Calculated properties

[r²SCAN] BaMg2Si2 [No. 11]: interband contribution to ε2 at 0.5 eV = 23, interband contribution to ε2 at 0.75 eV = 9.3, interband contribution to ε2 at 1 eV = 7.5, interband contribution to ε2 at 1.25 eV = 6.8, interband contribution to ε2 at 1.5 eV = 8.3, interband contribution to ε2 at 2 eV = 16
[r²SCAN] LaNbRuGe2 [No. 119]: interband contribution to ε2 at 3 eV = 16, interband contribution to ε2 at 5 eV = 8.3
[r²SCAN] Co4BP3 [No. 6]: interband contribution to ε2 at 3 eV = 13, interband contribution to ε2 at 5 eV = 14
[r²SCAN] NiRh6Ir5 [Cmmm]: interband contribution to ε2 at 0.5 eV = 306, interband contribution to ε2 at 0.75 eV = 127, interband contribution to ε2 at 1 eV = 74, interband contribution to ε2 at 1.25 eV = 55, interband contribution to ε2 at 1.5 eV = 48, interband contribution to ε2 at 2 eV = 35
[r²SCAN] Ho7Co4InGe12 [No. 83]: interband contribution to ε2 at 3 eV = 17, interband contribution to ε2 at 5 eV = 12
[r²SCAN] Nd2Ni2Cd [No. 127]: interband contribution to ε2 at 3 eV = 11, interband contribution to ε2 at 5 eV = 5.6
[r²SCAN] Mg2Pt2Ga [No. 15]: interband contribution to ε2 at 0.5 eV = 71, interband contribution to ε2 at 0.75 eV = 54, interband contribution to ε2 at 1 eV = 46, interband contribution to ε2 at 1.25 eV = 32, interband contribution to ε2 at 1.5 eV = 20, interband contribution to ε2 at 2 eV = 14
[r²SCAN] Y2Pt5Ga4 [No. 69]: interband contribution to ε2 at 3 eV = 9.8, interband contribution to ε2 at 5 eV = 8.1
[r²SCAN] Ag4AuIn [No. 12]: interband contribution to ε2 at 3 eV = 5.3, interband contribution to ε2 at 5 eV = 3.5
[r²SCAN] BaRhPt2Ga4 [No. 166]: interband contribution to ε2 at 3 eV = 8.1, interband contribution to ε2 at 5 eV = 7.4
[r²SCAN] YSc3S4 [No. 65]: interband contribution to ε2 at 3 eV = 1.2, interband contribution to ε2 at 5 eV = 4.4
[r2SCAN+rVV10] Ba2BiAs [Cmcm]: interband contribution to ε2 at 3 eV = 13, interband contribution to ε2 at 5 eV = 6.4
[r2SCAN+rVV10] BaCaRh2Ge2 [No. 99]: interband contribution to ε2 at 0.5 eV = 34, interband contribution to ε2 at 0.75 eV = 30, interband contribution to ε2 at 1 eV = 20, interband contribution to ε2 at 1.25 eV = 15, interband contribution to ε2 at 1.5 eV = 13, interband contribution to ε2 at 2 eV = 16
[r²SCAN] Ca2ZnGe2 [No. 12]: interband contribution to ε2 at 0.5 eV = 12, interband contribution to ε2 at 0.75 eV = 14, interband contribution to ε2 at 1 eV = 11, interband contribution to ε2 at 1.25 eV = 13, interband contribution to ε2 at 1.5 eV = 14, interband contribution to ε2 at 2 eV = 21
[r²SCAN] MnIr2Pt [No. 123]: interband contribution to ε2 at 0.5 eV = 188, interband contribution to ε2 at 0.75 eV = 103, interband contribution to ε2 at 1 eV = 66, interband contribution to ε2 at 1.25 eV = 48, interband contribution to ε2 at 1.5 eV = 39, interband contribution to ε2 at 2 eV = 29
[r²SCAN] Mg3Cu7Si4 [No. 12]: interband contribution to ε2 at 0.5 eV = 52, interband contribution to ε2 at 0.75 eV = 41, interband contribution to ε2 at 1 eV = 33, interband contribution to ε2 at 1.25 eV = 30, interband contribution to ε2 at 1.5 eV = 27, interband contribution to ε2 at 2 eV = 21
[r²SCAN] ScAg7 [No. 225]: interband contribution to ε2 at 0.5 eV = 62, interband contribution to ε2 at 0.75 eV = 50, interband contribution to ε2 at 1 eV = 63, interband contribution to ε2 at 1.25 eV = 59, interband contribution to ε2 at 1.5 eV = 25, interband contribution to ε2 at 2 eV = 18
[r2SCAN+U] MnGa2AsO8 [No. 65]: interband contribution to ε2 at 3 eV = 2.8, interband contribution to ε2 at 5 eV = 4.2
[r²SCAN] Pd2Pt3Al3 [No. 71]: interband contribution to ε2 at 0.5 eV = 54, interband contribution to ε2 at 0.75 eV = 41, interband contribution to ε2 at 1 eV = 32, interband contribution to ε2 at 1.25 eV = 30, interband contribution to ε2 at 1.5 eV = 23, interband contribution to ε2 at 2 eV = 17
[r²SCAN] UAsSe [No. 129]: interband contribution to ε2 at 0.5 eV = 24, interband contribution to ε2 at 0.75 eV = 27, interband contribution to ε2 at 1 eV = 28, interband contribution to ε2 at 1.25 eV = 16, interband contribution to ε2 at 1.5 eV = 9.9, interband contribution to ε2 at 2 eV = 4.8
[r²SCAN] Sc3RuAu2 [P4/mmm]: interband contribution to ε2 at 3 eV = 9.6, interband contribution to ε2 at 5 eV = 8.8
[r²SCAN] Ca2ZnGa7 [No. 115]: interband contribution to ε2 at 0.5 eV = 30, interband contribution to ε2 at 0.75 eV = 19, interband contribution to ε2 at 1 eV = 14, interband contribution to ε2 at 1.25 eV = 17, interband contribution to ε2 at 1.5 eV = 24, interband contribution to ε2 at 2 eV = 34
[r²SCAN] Ru5Al4Sn [No. 123]: interband contribution to ε2 at 3 eV = 11, interband contribution to ε2 at 5 eV = 5.5
[r²SCAN] ZrTi2Pt9 [No. 123]: interband contribution to ε2 at 0.5 eV = 15, interband contribution to ε2 at 0.75 eV = 19, interband contribution to ε2 at 1 eV = 35, interband contribution to ε2 at 1.25 eV = 31, interband contribution to ε2 at 1.5 eV = 28, interband contribution to ε2 at 2 eV = 42